First-principles data

LuI3 (R-3) by r²SCAN+rVV10 => average electron effective mass 1.30 m_e
Cu4TiSe4 (I-42m) by r²SCAN shifted to the HSE06 gap => calculated absorption onset energy minus bandgap 0.37 eV, direct absorption edge (α = 10 μm⁻¹) 2.48 eV, α_dir(589 nm) 0.00 per μm, theoretical maximum power conversion efficiency of a 0.5 μm thick solar cell from direct absorption 10.9 %